DFT results

| crystal | system | theory | remark | result |
|---|---|---|---|---|
| amorphous mixed oxide of indium, gallium and zinc in the atomic proportions 1:4:1 | Ga atom (bonded to 4 O at 1.76 to 1.99 Å), quenched, defect-free, sample ID 7 | r2SCAN with semicore states | such values missed their lab check; a learned potential made the glass; the sign means little, as η is near 1 | ⁷¹Ga NMR quadrupolar coupling parameter C_Q -39.3 MHz |
| amorphous Ga-Zn oxide (Ga:Zn = 5:1) | Ga atom (bonded to 6 O at 1.89 to 2.11 Å), defect-free, quenched sample 5 | r2SCAN with semicore states | such values missed their lab check; a learned potential made the glass | ⁷¹Ga NMR quadrupolar coupling parameter C_Q 18.9 MHz |
| amorphous Ga2O3 | Ga atom (bonded to 5 O; 3.70 Å from the defect) at an O vacancy holding one H (charge +1; as H on metal; the missing O was bonded to 3 Ga; nearest metals Ga at 1.9 Å, Ga at 2.2 Å, Ga at 2.6 Å, Ga at 2.7 Å and Ga at 2.9 Å) | r2SCAN | such values missed their lab check; a learned potential made the glass | ⁷¹Ga NMR quadrupolar coupling parameter C_Q 23.4 MHz; quadrupolar asymmetry parameter ηQ 0.88 |
| amorphous oxide of In and Ga in the atomic ratio 1:2 | Ga atom (bonded to 5 O; 3.15 Å from the defect) at an O vacancy holding one H (charge -1; as H on metal; the missing O was bonded to 1 In and 2 Ga; nearest metals Ga at 1.6 Å, In at 1.7 Å, Ga at 2.1 Å, Ga at 3.2 Å and Ga at 3.8 Å) | r2SCAN | such values missed their lab check; a learned potential made the glass; metals trap two of the electrons, and in HSE06 such forms are almost never as stable as charge +1; the sign means little, as η is near 1 | ⁷¹Ga NMR quadrupolar coupling parameter C_Q 13.3 MHz; quadrupolar asymmetry parameter ηQ 0.98 |
| amorphous Ga-Zn oxide (Ga:Zn = 1:1) | Ga atom (with a share of the trapped electrons; neighbours O at 1.88, 1.90 and 1.91 Å; nearest metal Ga at 2.41 Å; 4.21 Å from the defect) at interstitial H (charge -1; as a hydroxyl; nearest metals Zn at 2.2 Å, Zn at 2.5 Å, Ga at 2.7 Å, Ga at 2.8 Å and Ga at 3.0 Å) | LAK on r2SCAN geometries | such values missed their lab check; a learned potential made the glass; metals trap two of the electrons | ⁷¹Ga NMR quadrupolar coupling parameter C_Q -24.2 MHz; quadrupolar asymmetry parameter ηQ 0.27 |
| amorphous In-Ga oxide (In:Ga = 1:5) | Ga atom (bonded to 4 O; to 5 O without the defect; 2.16 Å from the defect) at an O vacancy holding one H (charge +1; as H on metal; the missing O was bonded to 3 Ga; nearest metals Ga at 1.8 Å, Ga at 1.9 Å, Ga at 2.2 Å, Ga at 3.6 Å and Ga at 3.8 Å) | r2SCAN | such values missed their lab check; a learned potential made the glass | ⁷¹Ga NMR quadrupolar coupling parameter C_Q 12.1 MHz; quadrupolar asymmetry parameter ηQ 0.49 |
| amorphous In-Ga-Zn oxide (In:Ga:Zn = 1:3:6) | Ga atom (bonded to 4 O; 3.79 Å from the defect) at interstitial H (charge -1; as a hydroxyl; nearest metals Zn at 2.3 Å, Zn at 2.4 Å, Ga at 2.6 Å, Zn at 2.6 Å and In at 3.0 Å) | LAK on r2SCAN geometries | such values missed their lab check; a learned potential made the glass; metals trap two of the electrons, and in HSE06 such forms are almost never as stable as charge +1; includes a lasting rearrangement of the glass | ⁷¹Ga NMR quadrupolar coupling parameter C_Q 19.4 MHz |
| amorphous oxide of Ga and Zn in the atomic ratio 1:2 | Ga atom (bonded to 5 O; 2.94 Å from the defect) at interstitial H (charge -1; as a hydroxyl; nearest metals Zn at 2.4 Å, Zn at 2.4 Å, Zn at 2.4 Å, Zn at 2.7 Å and Ga at 2.9 Å) | LAK on r2SCAN geometries | such values missed their lab check; a learned potential made the glass; it may ionize in a larger cell; metals trap two of the electrons, and in HSE06 such forms are almost never as stable as charge +1; includes a lasting rearrangement of the glass | ⁷¹Ga NMR quadrupolar coupling parameter C_Q -19.5 MHz |
| amorphous oxide of In and Ga in the atomic ratio 2:1 | Ga atom (bonded to 5 O at 1.87 to 2.10 Å), quenched, defect-free, sample ID 4 | LAK on r2SCAN geometries | such values missed their lab check; a learned potential made the glass | ⁷¹Ga NMR quadrupolar coupling parameter C_Q 11.6 MHz |
| amorphous mixed oxide of indium, gallium and zinc in the atomic proportions 2:3:1 | Ga atom (bonded to 4 O; 2.73 Å from the defect) at interstitial H (charge -1; as H on metal; nearest metals In at 1.9 Å, In at 2.0 Å, Ga at 2.7 Å, In at 3.1 Å and Zn at 3.2 Å) | LAK on r2SCAN geometries | such values missed their lab check; a learned potential made the glass; usually not the lowest form at this charge; includes a lasting rearrangement of the glass | ⁷¹Ga NMR quadrupolar coupling parameter C_Q 15.4 MHz |
| amorphous oxide of Ga and Zn in the atomic ratio 2:1 | Ga atom (bonded to 4 O at 1.80 to 1.90 Å) (the lower in coupling of 2 such), quenched, defect-free, sample ID 5 | r2SCAN with semicore states | such values missed their lab check; a learned potential made the glass | ⁷¹Ga NMR quadrupolar coupling parameter C_Q 21.6 MHz |
| amorphous InGaZnO4 generated with a cooling rate of 3 K/ps | Ga atom (bonded to 5 O; 3.59 Å from the defect) at interstitial H (charge +1; as a hydroxyl; nearest metals In at 2.6 Å, In at 2.6 Å, In at 2.6 Å, Zn at 2.7 Å and Zn at 3.0 Å) | LAK on r2SCAN geometries | such values missed their lab check; a learned potential made the glass | ⁷¹Ga NMR quadrupolar coupling parameter C_Q -17.6 MHz |